* MoTiC$_{2}$ in R-3m, rhombohedral: DFT-PBEsol cell volume per atom 9.9 A^3/atom
* Al$_{3}$NiPt$_{2}$Ti$_{2}$Hf in Amm2, orthorhombic: BLYP cell volume per atom 16.6 A^3/atom
* Cd$_{3}$MgS$_{2}$Te$_{2}$ in Cm, monoclinic: DFT-PBEsol cell volume per atom 28.6 A^3/atom
* TaMoTe4 in Pmn21: rVV10 cell volume per atom 27.1 A^3/atom